Relaxed structures from a DFT study of interstitial O near the interface of amorphous Al2O3 on amorphous InGa3Zn2O8

They can include metastable forms and reference structures, such as a clean host or a free molecule. Learned potentials proposed many of the starting structures, and made any amorphous part.

A periodic cell (Al104Ga60In20O317Zn40, charge -2), relaxed in HSE06:
541
Lattice="11 11 0 -11 11 0 0 0 25.3497" pbc="T T T"
Ga -2.632 3.916 0.229
O -3.138 9.345 0.235
O 7.86 9.365 0.217
Ga -2.627 14.948 0.21
O 0.279 9.886 0.277
O 0.28 20.901 0.264
In 2.539 3.882 0.402
In 2.523 14.894 0.405
O -5.398 7.182 0.698
O 5.608 7.188 0.711
Zn -3.463 11.297 0.7
Zn 7.534 11.317 0.672
Zn -7.413 11.668 0.673
Zn 3.594 11.667 0.662
Ga -1.418 9.061 0.937
Ga -5.463 16.238 0.946
Ga -1.419 20.09 0.906
Ga 3.428 7.328 1.001
Ga 5.539 16.234 0.967
Ga 3.454 18.328 0.977
O -2.054 5.475 1.148
O 3.68 5.457 1.119
O -2.052 16.493 1.144
O 3.682 16.46 1.111
O 1.503 7.703 1.189
O -5.231 14.169 1.192
O 5.786 14.189 1.195
In -0.021 17.188 1.218
O 1.513 18.712 1.167
In -0.026 6.173 1.256
O -1.998 2.844 1.605
O -2.03 13.859 1.579
Zn -0.087 13.855 1.633
O 0.344 0.986 1.749
Zn -0.046 2.88 1.668
O -7.718 10.092 1.727
O 3.286 10.105 1.739
O 0.328 11.973 1.729
O -8.042 13.29 1.683
O 2.973 13.292 1.659
Zn -9.57 9.695 1.881
Zn 1.438 9.694 1.893
O -2.018 10.521 2.138
O 8.989 10.554 2.121
O -4.726 11.33 2.195
O 6.285 11.371 2.159
O -1.118 7.777 2.345
O 0.741 15.458 2.288
O -1.137 18.806 2.297
O 0.734 4.485 2.392
Ga -4.966 13.081 2.612
Ga 6.056 13.108 2.617
O -5.011 5.508 2.799
Zn -2.711 6.355 2.782
O -7.061 7.788 2.757
O 3.923 7.807 2.768
O -5.027 16.506 2.783
Zn -2.7 17.412 2.766
O -3.739 7.957 3.117
O 7.243 8 3.077
Ga -0.715 11.366 3.144
Ga 10.279 11.39 3.154
Zn -2.252 3.602 3.326
Ga 5.612 7.285 3.324
Zn -2.323 14.666 3.266
Ga -5.385 7.28 3.386
Ga -7.15 9.821 3.438
In 7.292 10.015 3.418
Ga 2.842 13.016 3.446
Ga 3.853 9.864 3.459
In -3.715 9.97 3.456
Ga -8.177 13.001 3.472
O 0.382 9.828 3.604
O 0.372 20.836 3.586
O 0.903 17.709 3.839
O -3.713 13.438 3.902
O 7.297 13.414 3.949
O -6.354 13.519 3.864
O 4.665 13.536 3.859
Zn -6.234 15.556 3.905
Ga -0.303 19.081 3.929
O 0.97 6.737 3.96
Ga -0.284 8.071 3.98
Zn 4.789 15.588 3.965
Ga 1.227 15.785 4.03
Ga 1.292 4.811 4.127
O -8.102 11.323 4.123
O 2.87 11.351 4.116
O -0.997 1.836 4.329
O -2.295 5.195 4.325
O 5.446 9.776 4.347
O -1.02 12.818 4.279
O -2.348 16.229 4.298
Zn 2.763 18.087 4.255
Zn 2.826 7.161 4.371
O -5.58 9.612 4.354
O 1.732 13.924 4.543
O 1.793 2.947 4.615
O 3.053 16.18 4.576
O 3.123 5.225 4.692
O 8.632 10.647 4.914
O -2.387 10.652 4.922
O -8.06 8.856 4.991
O 3.033 8.943 5.059
Zn -9.375 10.315 5.107
Zn 1.635 10.322 5.131
O -5.856 7.094 5.202
O 5.172 7.236 5.154
Ga -2.739 12.491 5.187
Ga 8.292 12.481 5.251
Ga -5.583 13.422 5.597
Ga 5.48 13.411 5.572
O -5.134 15.22 5.616
O -1.035 18.982 5.579
O -0.979 8.01 5.655
O 5.916 15.226 5.654
O 0.432 15.665 5.74
O 0.541 4.684 5.863
Zn -0.373 13.881 5.879
Zn -0.29 2.901 5.997
Ga -6.425 8.729 5.965
Ga 4.77 8.914 5.983
O -4.42 12.083 6.034
O 6.643 12.125 6.138
In -3.18 4.948 6.222
In -3.241 15.94 6.203
Zn 4.786 5.861 6.388
O -2.321 13.829 6.482
In 2.355 14.839 6.464
Zn -0.319 17.294 6.539
O -2.237 2.815 6.556
In 2.424 3.838 6.631
Zn -0.233 6.336 6.605
In 8.945 9.438 6.626
Zn 4.773 16.78 6.567
In -1.863 9.589 6.696
O 0.572 10.298 6.685
O 4.016 13.473 6.703
O 0.598 21.315 6.671
O -6.968 13.41 6.81
O -6.489 10.336 6.942
O 4.601 10.514 6.994
O 6.918 9.072 7.068
O -3.872 9.144 7.236
Ga -4.735 10.757 7.321
O 0.899 13.465 7.446
O 1.185 18.101 7.433
O -1.789 5.681 7.484
O 1.313 7.105 7.519
Ga 6.397 10.829 7.545
O -1.869 16.707 7.453
O 1.008 2.504 7.573
O -4.719 16.971 7.643
O 3.641 5.111 7.746
O -4.67 5.874 7.749
O 3.36 16.136 7.654
O -6.769 7.938 7.763
O 4.221 8.095 7.804
Ga 0.871 8.797 7.819
Zn -9.534 11.63 7.757
Zn 1.504 11.606 7.784
Ga 0.782 19.799 7.756
O 8.511 11.107 8.044
O -2.065 11.281 8.001
Ga 4.447 13.022 8.415
O -0.985 19.927 8.449
Ga -6.577 12.847 8.526
In -2.977 13.165 8.488
In 8.12 13.214 8.547
O -0.862 8.958 8.571
Ga -7.155 9.703 8.64
Ga 3.898 9.855 8.618
Zn 2.715 17.701 8.647
Zn 2.898 6.736 8.713
O -4.878 12.086 8.655
O 6.128 12.323 8.725
In -4.789 7.776 8.786
In 6.146 7.782 8.761
O -8.953 9.336 8.934
O 2.068 9.664 8.857
O -7.851 11.602 8.875
O 3.172 11.847 8.902
Ga -5.605 15.795 8.938
O -3.917 14.945 9.053
Ga 0.339 13.74 9.232
Ga 5.735 15.812 9.216
Zn -2.261 16.095 9.234
O -3.644 3.985 9.348
Zn -1.909 5.038 9.284
O 0.161 0.65 9.45
Ga 0.603 2.638 9.531
O 5.598 9.819 9.496
O -1.386 14.207 9.526
O -1.189 3.106 9.564
O -5.531 9.604 9.577
O 4.52 14.402 9.635
Ga 9.52 10.816 9.675
Ga -1.336 10.86 9.705
O 0.28 11.881 9.721
O -6.517 14.251 9.691
O 1.747 4.073 9.841
O 1.588 14.945 9.863
O -3.226 18.307 9.932
Ga -1.503 18.884 9.895
O -6.015 6.278 10.043
O 4.869 6.302 9.956
O -3.164 7.356 10.011
Ga -1.433 7.913 9.999
O -0.884 17.222 10.234
Zn -9.204 10.897 10.321
O -0.784 6.259 10.376
Zn 1.987 11.152 10.376
Zn -4.609 11.076 10.531
O -2.722 11.925 10.464
O 8.246 11.989 10.531
O 2.133 7.146 10.594
Zn 6.298 11.34 10.574
O 2.107 17.864 10.658
Ga 3.099 14.402 10.82
Ga 3.161 3.294 11.009
O -1.214 20.432 10.968
O 1.802 1.836 11.067
O -1.162 9.483 11.06
In 0.973 5.481 11.208
In 0.691 16.383 11.188
O 3.038 9.905 11.342
O -8.099 9.795 11.383
O 2.457 12.829 11.583
In -1.87 2.63 11.655
Zn -3.138 6.315 11.74
In -1.98 13.542 11.662
Zn -3.226 17.377 11.738
Ga 4.362 6.452 11.752
Ga 4.471 17.379 11.809
Ga 2.203 8.422 11.94
Ga 2.178 19.244 11.923
O -0.081 3.68 11.985
O 3.253 4.951 11.967
O -0.044 14.413 11.987
O -5.504 11.645 12.056
O 5.33 12.086 12.084
O -2.674 15.591 12.097
O 3.574 15.684 12.065
O -2.824 4.465 12.18
O 6.019 6.983 12.381
O -4.888 6.886 12.468
Zn -7.275 11.169 12.511
Zn 3.663 11.262 12.566
O -7.073 13.495 12.592
O -0.726 1.175 12.833
Ga 1.056 1.622 12.774
Ga 1.018 12.622 12.821
Ga -1.169 20.1 12.826
Ga -1.143 9.099 12.911
O -2.553 18.899 12.924
O 3.478 7.583 13.002
O -2.438 7.787 13.016
O -0.794 12.14 13.006
O 3.504 18.466 12.993
O 0.591 19.28 13.005
O 0.658 8.394 13.058
Ga -5.244 13.151 13.145
O -3.371 13.331 13.242
O 0.685 5.708 13.334
O 0.45 16.606 13.293
O 1.928 11.126 13.524
O -9.024 11.178 13.467
Ga 6.198 12.875 13.459
Ga -4.207 8.21 13.58
Ga 6.713 8.273 13.557
O 8.031 13.147 13.644
Al 0.04 4.136 13.686
Zn 3.691 4.072 13.691
O 5.986 14.68 13.733
Al -0.038 14.987 13.694
Al -3.193 15.115 13.73
O -4.265 9.976 13.798
O 6.546 10.067 13.79
O -5.096 15.122 13.772
Zn 4.125 15.168 13.802
Al -3.184 4.109 13.865
O 1.289 2.932 14.039
O 1.253 13.871 14.123
Al 0.746 7.113 14.324
Al 0.598 18.018 14.302
O 9.718 10.069 14.383
O -1.225 9.975 14.54
O -1.455 4.101 14.619
Ga 9.455 11.993 14.574
O -1.519 14.787 14.598
O -3.508 5.616 14.836
Al -7.295 7.518 14.844
Al 3.757 7.508 14.823
Ga -1.384 11.849 14.763
O -3.366 16.636 14.752
O 4.072 5.691 14.926
O 5.745 7.501 15.035
O -7.659 9.344 15.032
O -5.519 12.495 14.983
O -5.214 7.634 15.117
O 3.393 9.331 15.107
Al -9.013 10.536 15.091
Al -5.153 16.477 15.056
O 4.205 16.735 15.055
Al 2.036 10.501 15.15
Al -4.517 10.988 15.162
O 5.546 12.366 15.158
O 2.05 17.765 15.213
Al 6.52 10.837 15.342
O 2.096 6.894 15.372
O -0.624 7.268 15.386
O -0.732 18.316 15.386
O 3.318 14.442 15.517
O 3.228 3.465 15.608
Al -5.122 5.832 15.669
Al -2.203 6.497 15.737
Al 1.492 2.574 15.834
O -2.934 11.532 15.835
O -0.438 1.953 15.873
Al 2.55 5.191 15.922
O 8.111 11.394 15.913
Al 1.506 13.536 15.886
Al 2.556 16.143 15.891
Al -2.343 17.576 15.895
Al -1.08 20.051 15.903
Al -0.974 8.95 16.038
O -8.71 11.992 16.025
O 0.67 20.712 16.006
O 0.847 4.326 16.144
O -2.68 8.214 16.115
O 8.213 8.346 16.051
O 0.747 9.667 16.075
O 2.353 11.975 16.054
O -0.375 12.867 16.054
Al -6.205 13.751 16.129
Al 4.833 13.721 16.183
O 0.888 15.29 16.158
Al -1.103 3.615 16.403
O -5.226 9.909 16.409
Al -1.157 14.559 16.425
O -5.166 15.189 16.425
O 5.766 9.782 16.491
O 5.846 15.157 16.514
Al -6.892 9.448 16.646
Al 6.52 8.132 16.718
Al -4.367 8.304 16.687
Al 4.105 9.392 16.734
O -2.838 2.901 16.95
O -6.953 7.727 16.939
O -1.891 16.177 16.934
O -1.96 5.211 16.96
O -2.868 13.93 17.005
O 4.18 7.691 17.06
O -4.278 6.418 17.197
O -4.021 17.404 17.154
Al -3.652 15.527 17.313
Al -3.619 4.444 17.369
Al 8.066 12.241 17.472
Al -2.971 12.265 17.47
O -8.044 10.238 17.609
O -6.59 12.963 17.629
O 2.71 16.36 17.623
O 2.695 5.358 17.661
O 2.983 10.229 17.68
O 4.408 12.971 17.679
Al 1.19 20.662 17.73
O 1.625 2.557 17.814
Al 1.248 9.64 17.794
O 1.663 13.545 17.824
Al -8.229 12.06 17.892
Al 2.793 12.053 17.935
O -0.729 9.116 18.09
Al 2.947 18.038 18.133
O -0.731 20.148 18.1
O -0.612 3.487 18.234
Al 1.243 4.375 18.24
Al 2.987 7.02 18.174
O -0.592 14.474 18.236
Al 1.251 15.368 18.222
O 1.481 19.004 18.211
O 1.508 7.982 18.272
O -4.377 11.638 18.323
O 6.631 11.63 18.311
O 6.881 8.543 18.448
O -4.094 8.604 18.422
O -1.566 11.814 18.46
O 9.454 11.847 18.493
Al 0.019 12.808 18.512
Al 0.023 1.833 18.558
O 0.186 5.765 18.587
O -10.024 11.22 18.597
O 0.972 11.205 18.601
O 0.219 16.765 18.595
Al -3.676 6.897 18.902
Al -1.442 16.078 18.927
Al -3.634 17.872 18.923
Al -0.153 18.47 18.936
Al -1.462 5.092 18.965
Al -0.158 7.454 18.968
O -3.405 4.803 19.09
O -1.933 6.908 19.104
O -3.408 15.81 19.072
O -1.896 17.899 19.08
Al -5.769 12.586 19.186
Al 5.246 12.573 19.219
Al -1.456 10.261 19.331
Al 9.556 10.27 19.336
Al -4.535 10.105 19.378
Al 6.474 10.075 19.355
O -7.491 11.962 19.645
O -6.179 9.385 19.665
O 4.827 9.384 19.686
O 3.514 11.951 19.681
O 3.571 6.838 19.808
O 3.554 17.846 19.761
O 1.944 4.284 20.046
O 1.959 15.266 20.021
O -4.943 6.483 20.082
O 6.072 6.474 20.092
O -4.949 13.941 20.118
O 6.058 13.945 20.125
O -2.95 10.072 20.217
O 8.055 10.061 20.204
O 0.551 12.894 20.249
O 0.563 1.904 20.273
Al -9.932 11.16 20.479
Al 1.058 11.159 20.481
Al -4.736 15.73 20.494
Al 6.244 15.738 20.508
Al -6.009 7.858 20.64
O -8.799 9.768 20.597
O 2.186 9.757 20.598
O -5.177 11.5 20.615
O 5.852 11.499 20.622
O -1.13 4.727 20.687
O 0.279 7.509 20.687
Al 5.014 7.854 20.656
Al -7.131 10.506 20.661
Al 3.857 10.482 20.682
O -1.141 15.733 20.66
O 0.28 18.539 20.66
Al 3.026 5.503 20.797
O -0.483 10.323 20.77
Al 3.017 16.506 20.761
O -0.481 21.347 20.78
Al 1.4 3.067 21.222
Al 1.386 14.064 21.197
O 4.453 4.613 21.378
O 4.446 15.623 21.363
Al 0.144 5.835 21.531
Al 1.826 8.155 21.536
Al -4.339 12.861 21.461
Al 6.666 12.864 21.472
Al 0.123 16.858 21.487
Al 1.821 19.162 21.519
O -4.673 8.6 21.63
O 6.342 8.597 21.653
O 1.9 6.262 21.923
O -7.327 8.207 21.886
O 3.681 8.233 21.901
Al -3.302 9.569 21.883
Al 7.702 9.589 21.879
O 1.882 17.255 21.884
O -3.728 4.898 22.029
O -2.663 13.35 21.977
O 8.341 13.367 21.978
O -3.724 15.887 22.028
Al -2.027 15.239 22.137
Al -2.04 4.241 22.152
O -8.23 13.458 22.237
O 2.755 13.469 22.233
O -9.904 11.399 22.282
O 1.089 11.394 22.278
O 0.515 3.998 22.398
O 0.477 14.98 22.368
O -6.992 10.951 22.47
O 4.006 10.962 22.474
Al -0.289 10.168 22.587
Al -6.78 14.397 22.641
Al 4.207 14.41 22.636
Al -0.284 21.182 22.59
O -1.816 9.049 22.713
O -1.126 17.058 22.741
O -1.814 20.07 22.715
O -1.116 6.039 22.777
O -5.291 13.461 22.837
O 5.706 13.485 22.833
O -3.801 11.083 22.854
O 7.206 11.105 22.859
O 0.899 8.822 23.043
Al -8.432 11.835 23.033
Al 2.56 11.845 23.029
O 0.905 19.83 23.03
Al -4.351 5.771 23.446
O -5.918 6.399 23.422
O 5.087 6.41 23.434
Al -4.346 16.775 23.436
Al -6.705 7.918 23.476
Al 4.29 7.926 23.494
Al -5.533 10.807 23.507
Al 5.468 10.815 23.507
Al -2.488 12.34 23.45
Al 8.525 12.37 23.456
Al -1.672 18.485 23.533
Al -1.672 7.474 23.55
O -1.673 3.784 23.945
O -0.982 11.463 23.867
O 10.025 11.487 23.876
O -1.677 14.805 23.936
O -3.342 7.111 24.034
Al 0.093 14.963 24.045
O -3.338 18.114 24.036
Al 0.091 3.975 24.068
O -5.545 9.153 24.147
O 5.448 9.164 24.159
O -6.894 14.48 24.404
O 4.096 14.487 24.401
O 2.957 8.018 24.648
O 2.965 19.024 24.63
O -8.846 11.57 24.69
O 2.153 11.557 24.684
O -4.306 4.588 24.831
Al 1.125 8.384 24.786
Al -5.236 13.585 24.76
Al 5.757 13.611 24.754
O -4.308 15.591 24.83
Al 1.135 19.392 24.769
O -5.833 11.859 24.892
O 5.177 11.876 24.885
O -3.421 12.896 24.856
O 7.586 12.93 24.859
O 0.972 5.142 25.034
O -0.663 7.698 24.997
O 0.549 13.582 25.048
O 0.972 16.145 24.99
O -0.655 18.711 24.973
O 0.562 2.598 25.073
Al -4.354 8.189 25.053
Al 6.647 8.194 25.052
Al 0.441 0.757 25.22
Al 0.439 11.74 25.209
